## α-Al$_2$O$_3$, vacancy-Si pair (V$_\text{Al}$–Si$_\text{Al}$)
PBE0 results
remark: Si_Al–v_Al can rearrange into a lower defect; v_Al can rearrange into a lower defect
binding energy of the complex (Si$_\text{Al}^{•}$ + V$_\text{Al}^{×}$ ⇌ (Si$_\text{Al}$–V$_\text{Al}$)$^{•}$, positive = bound): 0.73 eV
binding energy of the complex (Si$_\text{Al}^{•}$ + V$_\text{Al}$′ ⇌ (Si$_\text{Al}$–V$_\text{Al}$)$^{×}$, positive = bound): 1.06 eV
binding energy of the complex (Si$_\text{Al}^{•}$ + V$_\text{Al}$′′ ⇌ (Si$_\text{Al}$–V$_\text{Al}$)′, positive = bound): 1.37 eV
binding energy of the complex (Si$_\text{Al}^{•}$ + V$_\text{Al}$′′′ ⇌ (Si$_\text{Al}$–V$_\text{Al}$)′′, positive = bound): 1.62 eV

## β-Ga$_2$O$_3$ (C2/m, monoclinic), interstitial Ti (Ti$_\text{i}$) diffusion, charge state +2
hybrid DFT (HSE06) results
remark: In r2SCAN a form with the displaced host atom further from the guest, or the host further rearranged, lies up to 0.2 eV below the lowest compact form; In r2SCAN, at the highest saddle, a mostly filled level lies 0.21 eV above the host's conduction edge, so with that method's gap the defect may not hold this charge there; The program warned of excitonic_instability at the lowest form or on the highest hop, so an electronic state may not be the lowest; At the highest saddle the closed shell isn't the lowest electronic state
E$_{mig}$ along [0 0 1]: 1.60 eV

## CuInGa$_4$Se$_8$ (P-42m, tetragonal), (103) facet, half a layer of CuIn termination above 2 Se, from the bulk band edges
r²SCAN+rVV10 results
ionization potential: 5.26 eV

## ScNbO4 (Pnc2), interstitial H, in the growth that favours it most
r²SCAN with HSE06 band edges results
formation energy ΔE$_f$ with the Fermi level at the center of the bandgap: 0.09 eV

## YAlO3 (Pnma), O vacancy, site 4c at 0.48 0.25 0.58
r²SCAN with HSE06 band edges results
remark: further charges may be stable
(2+/+) thermodynamic transition level above the valence band edge: 3.48 eV
(2+/+) thermodynamic transition level below the conduction band edge: 3.88 eV
(+/0) thermodynamic transition level above the valence band edge: 4.21 eV
(+/0) thermodynamic transition level below the conduction band edge: 3.15 eV
(0/−) thermodynamic transition level above the valence band edge: 6.56 eV
(0/−) thermodynamic transition level below the conduction band edge: 0.80 eV

## CuInSeS (I2$_1$2$_1$2$_1$, orthorhombic), (011) facet, Se termination above In, from the bulk band edges
hybrid DFT (HSE06) results
ionization potential: 5.65 eV

## Bi$_3$In$_4$S$_{10}$ (P-1, triclinic), O substituting for S (O$_\text{S}$), atomic position 2i: 0.38, 0.38, 0.48
r²SCAN with HSE06 band edges results
remark: further charges may be stable
(+/0) thermodynamic transition level above the valence band edge: 0.12 eV
(+/0) thermodynamic transition level below the conduction band edge: 1.46 eV
(0/2−) thermodynamic transition level above the valence band edge: 1.41 eV
(0/2−) thermodynamic transition level below the conduction band edge: 0.17 eV

## Sr$_5$Sn$_2$As$_6$ (Pbam, orthorhombic), As–Sn antisite pair, charge: 0
r²SCAN+rVV10 results
close anti-site pair energy: 2.10 eV

## LiMg$_4$Os$_2$H$_{13}$ (P6$_3$/mmc, hexagonal), Sc substituting for Mg (Sc$_\text{Mg}$), 4f (1/3, 2/3, z) with z = 0.55
hybrid DFT (HSE06) results
remark: further charges may be stable
(+/0) thermodynamic transition level above the valence band edge: 3.88 eV
(+/0) thermodynamic transition level below the conduction band edge: 0.71 eV
(0/−) thermodynamic transition level above the valence band edge: 4.41 eV
(0/−) thermodynamic transition level below the conduction band edge: 0.18 eV

## TlBeBr3 (C2/m)
r²SCAN+rVV10 results
E$_f$: -1.09 eV atom⁻¹

## Cd2SnGeP4 (I-4), (001) surface, ending in half a plane of P over CdGe, from the bulk band edges
DFT (r2SCAN) results
ionization potential: 5.51 eV

## Ca$_4$YIn$_5$ (P4/mmm, tetragonal), (110) facet, Ca$_4$YIn$_5$ termination above Ca$_4$YIn$_5$
DFT (r2SCAN) results
work function: 3.44 eV

## HoRuSi (Pnma, orthorhombic), (100) facet, Ho termination above Ru
DFT (r2SCAN) results
work function: 2.70 eV

## Ca$_4$TiN$_4$ (P-1, triclinic), S substituting for N (S$_\text{N}$), atomic position 2i: 0.12, 0.17, 0.57
hybrid DFT (HSE06) results
remark: further charges may be stable
(+/0) thermodynamic transition level above the valence band edge: 2.45 eV
(+/0) thermodynamic transition level below the conduction band edge: 0.03 eV

## Nb$_2$P$_5$ (Pnma, orthorhombic), (100) facet, P termination above P
DFT (r2SCAN) results
outward displacement of the outermost P atoms relative to the slab centre: -0.05 Å

## HfNi$_2$Si$_2$ (I4/mmm, tetragonal), Ni–Si antisite pair, charge: 0
DFT (r2SCAN) results
close anti-site pair energy: 2.08 eV

## TiRh4Zn2Al (P4/mmm), (101) surface, ending in half a plane of Rh over 2 Zn
DFT (r2SCAN) results
work function: 4.61 eV

## perovskite KMgF3 (Pm-3m), O on F's site
r²SCAN with HSE06 band edges results
number of singly occupied orbitals in the +1 charge state: 2
number of singly occupied orbitals in the 0 charge state: 1
number of singly occupied orbitals in the -1 charge state: 0.00

## anti-Ruddlesden-Popper Ba$_4$Sb$_2$O (I4/mmm, tetragonal), (001) facet, Ba termination above Sb
r²SCAN+rVV10 results
specific surface energy: 0.42 J/m2

## AgZnInTe3 (Cm), N on Te's site, site 2a at 0.17 0 0.94
DD-RSH-CAM results
(0/−) thermodynamic transition level above the valence band edge: 0.03 eV
(0/−) thermodynamic transition level below the conduction band edge: 1.29 eV

## Ga2CrVO6 (R3), (11-20) surface, ending in O over 2 O, from the bulk band edges
r²SCAN+U results
ionization potential: 5.96 eV

## chalcopyrite MgGeP$_2$, Li substituting for Mg (Li$_\text{Mg}$)
DD-RSH-CAM results
remark: further charges may be stable
(0/−) thermodynamic transition level above the valence band edge: 0.17 eV
(0/−) thermodynamic transition level below the conduction band edge: 2.06 eV

## Si$_2$ON$_2$ (Cmc2$_1$, orthorhombic), interstitial Si (Si$_\text{i}$)
hybrid DFT (HSE06) results
(3+/2+) thermodynamic transition level above the valence band edge: 0.38 eV
(3+/2+) thermodynamic transition level below the conduction band edge: 6.21 eV
(2+/+) thermodynamic transition level above the valence band edge: 2.64 eV
(2+/+) thermodynamic transition level below the conduction band edge: 3.95 eV
(+/0) thermodynamic transition level above the valence band edge: 3.85 eV
(+/0) thermodynamic transition level below the conduction band edge: 2.73 eV

## CuMnCrO4 (Imma), (110) surface, ending in Cu over 2 O, from the bulk band edges
hybrid DFT (HSE06) results
ionization potential: 4.56 eV

## HfP$_2$ (Pnma, orthorhombic), (001) facet, P termination above Hf
DFT (r2SCAN) results
work function: 4.01 eV

## AlPS$_4$ (P-42c, tetragonal), (001) facet, 2 S termination above AlP
r²SCAN+rVV10 results
mean in-plane tensile surface stress: 0.2 N/m

## HfO2, As migration by the interstitial mechanism, monoclinic, charge -1
hybrid DFT (HSE06) results
remark: this method missed its lab check
barrier height for (1 0 0) in-plane migration: 1.75 eV

## Sm2Ti2O5S2 (I4/mmm), Sm vacancy
r²SCAN with HSE06 band edges results
remark: further charges may be stable; 4f levels left out
(+/3−) thermodynamic transition level above the valence band edge: 0.85 eV
(+/3−) thermodynamic transition level below the conduction band edge: 1.13 eV

## rock salt LiH, V$_\text{H}$ migration, charge state +1
DFT (r2SCAN) results
1NN hop barrier (d = 2.83 Å): 0.54 eV

## HfZrS6 (Pm), (001) surface, ending in 2 S over Hf, from the bulk band edges
r²SCAN+rVV10 results
CBM depth below vacuum: 4.99 eV

## LaPd$_2$Ga$_3$ (P6/mmm, hexagonal), (10-11) facet, half a layer of Ga termination above Pd
DFT (r2SCAN) results
specific surface energy: 1.29 J/m2

## VMoO$_5$ (P4/n, tetragonal), (201) facet, O termination above O (out of VO$_2$), VO (out of VO$_2$) and O
r²SCAN+rVV10 results
outward displacement of the outermost O atoms relative to the slab centre: -0.20 Å